First-principles data

1. chalcopyrite AgGaS2 (space group I-42d), Ta substituting for Ga, 1 in 10: r2SCAN+SOC substitution energy E_sub 1.52 eV
2. SrRuTeO₆ (space group #149), N at the O position, 1 out of 18: DFT-r2SCAN substitution energy E_sub 3.40 eV
3. MnNi₂Zn (space group #225), Co at the Ni position, 1 out of 16: DFT-r2SCAN substitution energy E_sub 0.30 eV
4. hexagonal Rb₂GeF₆ (space group #186), Ba at the Rb position (site 1 of 2), 1 out of 8: r2SCAN+D3(BJ) (remark: doubtful: it includes the strain energy of another functional's geometry) substitution energy E_sub -0.41 eV
5. NiAl (space group #141), Ga at the Al position, 1 out of 18: r2SCAN+rVV10 substitution energy E_sub 0.42 eV
6. chalcopyrite ZnSnAs2 (space group I-42d), Si substituting for Sn, 1 in 8: DFT-PBEsol substitution energy E_sub 0.08 eV
7. Co₄NiCu (space group #146), Rh at the Co position (next to 6 Co, 3 Cu and 3 Ni), 1 out of 16: MACE-MPA-0 (machine-learned potential) substitution energy E_sub 0.08 eV
8. Cd₃Hg₂STe₄ (space group #1), In at the Cd position (next to 4 Te), 1 out of 9: DFT-PBEsol (remark: doubtful) substitution energy E_sub 0.63 eV
9. Hf₂Ni₉As (space group #123), Mo at the Hf position, 1 out of 8: N12 (remark: doubtful: it includes the strain energy of another functional's geometry) substitution energy E_sub 2.41 eV
10. Hf5Te4 (space group I4/m), Ag substituting for Hf (13-fold site), 1 in 15: N12 (remark: doubtful: it includes the strain energy of another functional's geometry) substitution energy E_sub 2.00 eV
11. BaSr₂Ag₆ (space group #191), Zn at the Ag position, 1 out of 18: r2SCAN+SOC (remark: doubtful: it includes the strain energy of another functional's geometry) substitution energy E_sub 0.06 eV
12. Ca₂Pd₃Zn (space group #166), Zr at the Ca position, 1 out of 8: vdW-DF3-opt1 (remark: doubtful: it includes the strain energy of another functional's geometry) substitution energy E_sub 1.06 eV